SrCu2O2 (I41/amd) by r2SCAN+rVV10, averaged at 300 K → direction-averaged hole mass 1.72 m_e
InAl2P3 (Imm2) by r2SCAN+rVV10, averaged at 300 K → direction-averaged hole mass 0.49 m_e
Tl2HfSe3 (P21/m) by r2SCAN+rVV10, averaged at 300 K → direction-averaged hole mass 0.32 m_e
Te2IBr (C2/m) by a calculation of effective masses (r2SCAN on HSE06+D3's structure, without spin-orbit coupling) → direction-averaged hole mass 1.20 m_e, m*_DOS,e 0.72 m_e, effective electron mass m_n* in the direction of lowest mass 0.19 m_e, largest principal value of the conduction-band effective mass tensor 5.36 m_e, splitting between the lowest and next conduction bands at the conduction band minimum 0.12 eV, valence-band DOS effective mass 1.99 m_e